CoNi3Mn4 (Im-3m)
functional: GGA-PBEsol
alloy formation enthalpy from the Pm-3m parent compounds NiMn and CoMn: 3.900 meV atom⁻¹
ν_H: 0.294
longitudinal sound speed in the polycrystalline material: 6.048 km/s
transverse sound velocity v_t of the polycrystalline aggregate: 3.266 km/s
elastic-constant Debye temperature T_D: 477.9 K

ZnMoN2 (P63/mmc), +1% biaxial strain parallel to (0001)
functional: HSE12
computed lowest direct bandgap: 2.640 eV

Ga4PAsSb2 (Pmm2)
functional: HSE
remark: without LO-TO splitting
highest-frequency Γ mode without LO–TO splitting: 332 1/cm

MnAu (P4/mmm)
functional: LDA+SOC
density of states within about 0.4 eV of the Fermi energy: 0.682 states/eV per atom
largest single-site spin moment (m_max): 3.716 Bohr magnetons
largest magnitude of the atomic orbital moment μ_L: 0.017 Bohr magnetons
experimental value: ordered moment 4.6 μB (CsCl type, tetragonally distorted at room temperature, for Mn, extrapolated to 0 K)

ordered Ta0.5Nb0.5Co3 (P4/mmm)
functional: HSE
remark: doubtful: it includes the strain energy of another functional's geometry
formation energy per atom: 0.3 eV atom⁻¹

PdAl4Si (I41/amd)
functional: GGA-PBEsol
formation energy per atom: -0.3 eV atom⁻¹

BaPt2Ga2 (I4/mmm), at the lattice parameters of BaAu2Ga2
functional: vdW-DF2
density of states within about 0.2 eV of the Fermi energy: 0.534 states/eV per atom

Ta2Mo3 (I4/mmm)
functional: N12
density of states within about 0.2 eV of the Fermi energy: 0.550 states/eV per atom